Simulation summary

Q: What does one-shot HSE06 on r²SCAN+rVV10 orbitals and geometries give for a substrate-free ZrO2 film 8 cation layers thick, cut parallel to the (110) plane of the monoclinic P21/c crystal (HCl coverage of 1 per 39 Å² on each side) (remark: not checked against measurements)?
A: The γ_surf (mean of both faces, relative to the crystal and free HCl at 0 K) is 0.5 J/m2, the energy above the monoclinic bulk (space group P21/c), with HCl referenced to the free molecule at 0 K is 141.7 meV per cation and the total-energy change on adsorption per HCl added to the pristine slab (negative if stabilizing) is -2.168 eV.